At the r2SCAN level, CaLuPd6Ge (P21/m) (element: Pd) shows a mean screening shift of Pd 3d5/2 of 0.70 eV.